Simulation summary

gaseous Li(O2CH)⁻, doublet, anion of: (formato)lithium by ωB97X-D3(BJ) (remark: more diffuse functions might bind the anion more) → Li-O distance (center to ligand) 1.951 Å, O-Li-O angle 69 degrees
Al0.75Sc0.25N (wurtzite), Mg content 4.17% and Zr content 4.17% of cation sites, σ = 0, single SQS configuration, Al32Sc12Zr2Mg2N48 by r2SCAN+rVV10 → mean Bader charge of Al 2.49 e, mean Bader charge of Zr 2.28 e, mean Bader charge of Sc 1.89 e, mean Bader charge of Mg 1.69 e, mean Bader charge of N -2.30 e
amorphous Al2O3 with 7.2 OH per nm², H2 adsorbed on a full inhibitor layer of (diethylamino)trimethylsilane (bound by SiMe3(NEt2) + H* → SiC3H9* + C4H11N; 2.7 per nm²), 1.11 nm² cell by transition-state theory on optB88-vdW//r2SCAN+rVV10 (remark: r2SCAN+rVV10 missed its lab check on layers' densities and losses; one patch of a glass that a learned potential made; the slab has a lower form) → log10 of the rate constant of molecular desorption in s⁻¹ (150 °C) 12.9, log10 of the rate constant of molecular desorption in s⁻¹ (250 °C) 12.9, log10 of the rate constant of molecular desorption in s⁻¹ (350 °C) 12.9, log10 of the rate constant of molecular desorption in s⁻¹ (450 °C) 12.8
zinc oxide, zinc vacancy next to zinc-site silicon, charge +2, spin 1, about Cs symmetry, nucleus: Zn with 4 O at 1.94 to 2.00 Å, 2.0 Å from the atom with the most spin, mean of 2 alike, the higher in isotropic coupling's size of 2 such by HSE06 (remark: the isotropic part lacks core polarization) → isotropic ⁶⁷Zn hyperfine coupling a -10.2 MHz, axial ⁶⁷Zn hyperfine coupling b (A∥ = a + 2b) -1.02 MHz
the aqueous equilibrium [Ag(NH3)3]⁺ + NH3 ⇌ [Ag(NH3)4]⁺ by ωB97M-V/C-PCM//B3LYP-D4 with no outer waters (remark: the same calculation in ωB97M-V/SMD missed its lab check) → log10 of the binding constant at 25 °C -0.8
SiBCN (amorphous, 8 at% H, model formula Si28B24N54C8H10), one triplet O2 molecule by transition-state theory on r2SCAN on r2SCAN+rVV10 geometries (remark: not checked against measurements; the glass is a bond-switching model; the search can miss sites where the gas takes an electron or reacts; may hold only below about 10^5 Pa; for the intact gas, which may also react with the glass; may be too low, as a cell with no path isn't counted; uncertain by an order of magnitude or more; a real film may be far more permeable; in some cells another electronic state may be lower, or the gas reacts beyond the saddle, or counted from a lower form of the glass, or the gas is partly an ion, which semilocal DFT favours, or some of the gas's spin passes to the glass) → log10 of the permeability in mol/(m s Pa) (dilute gas, 25 °C, median over 4 cells) -38.5
clean NiAl(110) with adsorbed MoCl5, coverage 1.08 × 10¹⁴ cm⁻², molecular state by vdW-DF2 → shortest bond from adsorbate Mo to surface Ni 2.77 Å
amorphous SiO2 with 4.1 OH per nm², etch step (*O)Si(OH)3 + H3PO4(g) → *OH + Si(OH)3(OPO(OH)2)(g) (H3PO4 breaking the last Si-O back bond; once the site has reacted with 2 H2O), at the Si that starts bonded to O at 1.61, O at 1.61, O at 1.63 and O at 1.65 Å, whose 1.63 Å bond breaks, 1.45 nm² cell by transition-state theory on RPBE//r2SCAN+rVV10 (remark: r2SCAN+rVV10 missed its lab check on barriers; a higher saddle may lie on the way; one patch of a glass that a learned potential made; one site of one small amorphous model; the products lie above the transition state; the surface is metastable, as it has a lower form) → log10 of the rate of crossing the barrier in s⁻¹ (from the gas at 1 Torr, per free site, 600 °C) -15.2, log10 of the rate constant of crossing the barrier in s⁻¹ (from the adsorbed state, 25 °C) -30.8, log10 of the rate constant of crossing the barrier in s⁻¹ (from the adsorbed state, 250 °C) -12.9, log10 of the rate constant of crossing the barrier in s⁻¹ (from the adsorbed state, 600 °C) -3.5
BPSG dielectric containing three boron and two phosphorus atoms per 14 silicon atoms (represented by Si28B6P4O75), reaction B-O + H2 → B-H + H-O of one molecule with one B-O bond, one reaction site chosen for a low transition state: 1.37 Å bond, attacked B 3-fold coordinated by O, leaving O linked to 1 B and 1 Si at 129° from the bond by r2SCAN+rVV10 (remark: not checked against measurements; the glass is a bond-switching model) → energy of the molecule beside the bond before it reacts (relative to the free gas and the empty glass) 0.37 eV
MoP in P-6m2, free-standing 0.83 nm diameter [2-1-10] nanowire, 12 atoms per repeat, as Mo6P6, 300 K, current along the wire, by projection on atomic spheres by r2SCAN (remark: magnetic here, unlike the bulk, perhaps spuriously; functionals differ widely on its moments) → share of the ballistic conductance (on the undercoordinated atoms) 91.0 %
clean W(110), reaction HfCl4 → HfCl3* + Cl* at a full inhibitor layer of CF3COOH (bound by CF3COOH → C2OF3* + O* + ½ H2; 3.4 per nm²), supercell area 1.48 nm², p_gas = 10 Pa by transition-state theory on optB88-vdW//r2SCAN+rVV10 (remark: not checked against measurements; from a constrained structure, not a true saddle; the product can fall back, so it assumes a further step that takes 1 s; with estimated vibrations) → log10 of the net rate per site in s⁻¹, ignoring competing reactions (150 °C) 3.3, log10 of the net rate per site in s⁻¹, ignoring competing reactions (250 °C) 0.1, log10 of the net rate per site in s⁻¹, ignoring competing reactions (350 °C) -2.1
bare TiN(100), reaction C5H13O2Si* → C3H7* + C2H6O2Si* at a full inhibitor layer of trimethoxy(propyl)silane (bound by Si(nPr)(OMe)3 → SiC5H13O2* + CH3O*; 1.7 per nm²), 1.78 nm² cell by transition-state theory on rev-vdW-DF2//r2SCAN+rVV10 (remark: r2SCAN+rVV10 missed its lab check on layers' densities and losses; an unconfirmed saddle; the products may lie far above their lowest places; the saddle may be that of another motion; with estimated vibrations) → log10 of the reverse rate constant in s⁻¹ (250 °C) 12.7